Computed values

Crystal	Symmetry	Case	Theory	Calculated smallest direct gap [eV]	experiment
Ga₄AlAs₅	I-4	-	PBE0@PBE	2.138	Al0.2Ga0.8As (alloy, F-43m): band gap 1.7 eV (film, host layers of quantum well solar cell)
Rb₂PtS₂	Immm	(001) in-plane biaxial strain of +3%, no out-of-plane cell relaxation	HSE06@PBE	2.691	-